DFT results

At the transition-state theory on r²SCAN+rVV10 level, the reaction Ge-H* + BCl3 → Ge-Cl* + BHCl2 (ligand's swap with surface hydrogen) on Ge(100)-(2×1):H, one H per surface dimer atom (lateral cell area of 1.28 nm²) (remark: not checked against measurements) shows a log10 r (r in s⁻¹ per free site), from the gas phase at 1 Torr and 100 °C of -2.1, a log10 r (r in s⁻¹ per free site), from the gas phase at 1 Torr and 200 °C of -1.3, a log10 r (r in s⁻¹ per free site), from the gas phase at 1 Torr and 300 °C of -0.8, a log10 r (r in s⁻¹ per free site), from the gas phase at 1 Torr and 400 °C of -0.4, a log10 of the rate constant in s⁻¹ from the adsorbed state at 100 °C of 5.9 and a log10 of the rate constant in s⁻¹ from the adsorbed state at 200 °C of 7.3.
According to transition-state theory on RPBE//r²SCAN+rVV10, the etch step (*O)3SiF + HCl(g) → (*O)2SiClF + *OH (HCl breaking the Si-O back bond; once the site has reacted with 1 HF) on bare α-quartz SiO2(0001), closed by siloxane bridges (1.44 nm² cell) (remark: r2SCAN+rVV10 missed its lab check on barriers) has a log₁₀ of the barrier-crossing rate (s⁻¹ per free site) from the gas phase at 25 °C and 1 Torr of -23.3, a log₁₀ of the barrier-crossing rate (s⁻¹ per free site) from the gas phase at 250 °C and 1 Torr of -12.4 and a log₁₀ of the barrier-crossing rate (s⁻¹ per free site) from the gas phase at 600 °C and 1 Torr of -6.4.